According to HSE06-D3(BJ)//r2SCAN+rVV10 with a CCSD(T) cluster correction, the reaction O-Si(SiCl3)Cl2* + Me2NNH2 → O-Si(SiCl3)Cl(NHNMe2)* + HCl (co-reactant's ligand exchange; following O-H* + Si2Cl6 → O-Si(SiCl3)Cl2* + HCl; the grafted Si is bonded to one O of the surface; SiCl3 = trichlorosilyl) on α-cristobalite SiO2(101) with 4.9 single silanols per nm² (1.63 nm² cell) (remark: not checked against measurements) has a reactant adsorption energy (negative if bound) of -0.88 eV, a ΔE_rxn (separated reactants → separated products) of -0.07 eV, a reaction energy from isolated reactants to adsorbed products (before desorption) of -0.37 eV and a desorption energy of the gaseous byproduct of 0.30 eV.